DFT results

Ag2BaGe2 (I4/mmm), (100) face, 6.8 Å thin film; PBEsol+D3(BJ); WF 3.74 eV
Ni2AgIn2 (P-3m1), (0001) surface, 10.4 Å film; DFT (r2SCAN); WF 4.29 eV
NiCa6Sb2 (P-62m), (10-10) face, 21.4 Å thin film; DFT (LDA); WF 2.97 eV
AlAu6La2 (P-3m1), (11-20) face, 12.5 Å thin film; HSE12; WF 4.19 eV
Zn2CuY3 (P4/mmm), (101) face, 13.2 Å thin film; WC; WF 2.57 eV
Pd5Ag (P4/mmm), (110) surface, 11.7 Å film; DFT (LDA); WF 5.39 eV
CuCo4Sc5 (P4/mmm), (101) face, 12.0 Å thin film; r2SCAN+rVV10; WF 3.61 eV
Bi2AsTe (R-3m), (10-10) face, 3.9 Å thin film; r2SCAN+SOC; WF 4.71 eV